Crystal, Space group, Method, Result
hexagonal Ni₃Mn₂Si, P6₃/mmc, r2SCAN, mass density 7.29 g/cm^3; formation energy with respect to competing phases 0 meV per atom; atomization energy per atom 4.62 eV per atom; density of states at the Fermi level 0.55 per eV per atom
cubic WMgRa₂O₆, Fm3̄m, r2SCAN, heat of formation -2.91 eV per atom
orthorhombic FeTlBr₃, Pnma, r2SCAN+rVV10, mass density 6.11 g/cm^3; formation energy with respect to competing phases -23 meV per atom; atomization energy per atom 3.17 eV per atom
rhombohedral Ag₇O₄, R3̄m, r2SCAN, net spin moment 0.00 μB per atom